crystal; system; method; remark; result
conversion of adsorbed CH2CHCH2 and adsorbed oxygen into adsorbed CH2CHCH and adsorbed OH on Co(0001); -; optB88-vdW//rev-vdW-DF2; not checked against measurements; ΔE of reaction with adsorbates at infinite separation 0.33 eV
bare Pt(111); "reaction MoCl5 → MoCl4* + Cl* at a full inhibitor layer of 3-hexyne (bound by hexyne → C6H9* + ½ H2; 3.0 per nm²), less one molecule per cell,, 1.67 nm² cell"; optB88-vdW//r²SCAN+rVV10; not checked against measurements; ΔEr for forming the adsorbed products from the non-interacting reactants -1.34 eV
Ta(CH3O)(NH)* + CH3OH* formation from Ta(CH3OH)(CH3O)(NH)* on the (10-11) plane of ε-TaN with a terminating N layer; -; RPBE//rev-vdW-DF2; this method puts whole depositions too far uphill; ΔE of reaction with adsorbates at infinite separation -0.86 eV
the reaction MoO(OH)Cl2* + H* → MoOCl2* + H2O* on Mo(110); -; r²SCAN+rVV10//rev-vdW-DF2; this method puts whole depositions too far uphill; ΔE of reaction with adsorbates at infinite separation 1.37 eV
SiCl3OCH(CH3)2* → CH3CH(CH3)O* + SiCl3* on the Si-terminated C49-TiSi2(021) surface (a < c < b); -; r²SCAN+rVV10//rev-vdW-DF2; not checked against measurements; ΔE of reaction with adsorbates at infinite separation -1.06 eV
unpassivated ZrN(100) surface; etch step Cl2(g) → 2 Cl (each on 1 Zr) (Cl2 breaking its Cl-Cl bond), surface area of 1.36 nm² per cell; RPBE//r²SCAN+rVV10; "not checked against measurements; its electronic state is in doubt"; energy of the product relative to the separated reactants -5.89 eV
hydroxylated (111) surface of bixbyite-type In2O3, bearing 3.4 bridging OH groups per square nanometre; "reaction O-InMe2* + O → O-InMe(CH2)* + OH (hydrogen abstraction by a radical; following O-H* + InMe3 → O-InMe2* + CH4; the grafted In is bonded to one O and one OH of the surface), A = 1.78 nm² per surface cell"; RPBE//r²SCAN+rVV10; not checked against measurements; energy of the separated products relative to the separated reactants -0.20 eV
bare monoclinic HfO2(001); "etch step *HfCl2 + HCl(g) → *HfCl2-Cl + H (on 1 O) (HCl splitting its H-Cl bond; once the site has reacted with 2 HCl), 1.06 nm² cell"; r²SCAN+rVV10; "not checked against measurements; the surface is metastable, as it has a lower form"; energy of the product relative to the separated reactants -1.06 eV
hydroxylated m-ZrO2(-111) surface (4.5 bridging OH/nm²); "reaction O-H* + MoO2Cl2 → O-MoO2Cl* + HCl at a full inhibitor layer of acetylacetone (enol) (bound by Hacac + OH* → C5H7O2* + H2O; 3.0 per nm²), less one molecule per cell,, A = 1.33 nm² per cell"; HSE06-D3(BJ)//r²SCAN+rVV10; "not checked against measurements; the reference layer relaxed to a lower form"; reaction energy between isolated reactants and isolated products -1.24 eV
reaction SiH3N(CH3)2* → SiH2N(CH3)2* + H* on Si-terminated ZrSi2(021) (axes c < a < b); -; r²SCAN+rVV10//rev-vdW-DF2; not checked against measurements; ΔE of reaction with adsorbates at infinite separation -0.90 eV
elementary step CHCHCCHCH* → CHCHC* + C2H2* on θ-CuAl2(001) with Al termination; -; rev-vdW-DF2; not checked against measurements; ΔE of reaction with adsorbates at infinite separation 0.69 eV
amorphous SiO2 with a surface OH concentration of 4.1 per nm²; "reaction O-H* + O-MoCl4* → (O)2MoCl3* + HCl (later ligand exchange; following O-H* + MoCl5 → O-MoCl4* + HCl; the grafted Mo is bonded to one O and one OH of the surface), A = 1.45 nm² per surface cell"; HSE06-D3(BJ)//r²SCAN+rVV10 with a CCSD(T) cluster correction; "not checked against measurements; one patch of a glass that a learned potential made"; "net reaction energy to the desorbed, separated products 0.84 eV; reaction energy, final state = products on the surface before desorption 0.63 eV; product desorption energy 0.21 eV"
reaction AlH(N(CH3)2)2* → Al(N(CH3)2)2* + H* on Al/Rh-terminated RhAl(110); -; RPBE//rev-vdW-DF2; this method puts whole depositions too far uphill; ΔE of reaction with adsorbates at infinite separation 0.06 eV
LaF3(0001); ligand transfer F* + Al(CH3)3 → CH3* + AlF(CH3)2, which hands CH3 to a top La atom (originally bonded to 9 F), 1.33 nm² cell; HSE06-D3(BJ)//r²SCAN+rVV10; "not checked against measurements; the ligand ends on another atom"; "ΔE (separated reactants → separated products) 0.84 eV; E_des of the gaseous product 1.24 eV"
reaction Ni(CH2CHCH2)(Cp)* + H* → Ni(Cp)* + CH3CHCH2* on Ni(111); -; optB88-vdW//rev-vdW-DF2; this method puts whole depositions too far uphill; ΔE of reaction with adsorbates at infinite separation -1.39 eV
reaction Ni(acac)* → Ni* + acac* on Si-terminated NiSi2(111); acac: acetylacetonate; rev-vdW-DF2; this method puts whole depositions too far uphill; ΔE of reaction with adsorbates at infinite separation 0.15 eV